Calculated properties

With RPBE on rescaled r²SCAN geometries, we obtain for hexagonal tantalum nitride TaN (P-6m2, No. 187) (remark: not checked against measurements) a bulk ballistic conductance per area at 300 K (along [2-1-10]) of 0.0413 ×10¹⁵ S/m².

With hybrid DFT (HSE06), we obtain for Se_O in monoclinic HfO₂ (P2₁/c, No. 14) (O site, CN = 3 (Hf), d_avg = 2.08 Å, M = 1 μB (q = +3), 0 μB (q = +2)) (remark: it has rearranged away from the named sites; one charge is never the lowest (negative U); the host also self-traps holes; such barriers missed their lab check, and real ones can be far lower) a classical capture barrier from the configuration-coordinate curves (hole capture at charge +2) of 0.01 eV and a Marcus capture barrier (hole capture at charge +2) of 0.01 eV.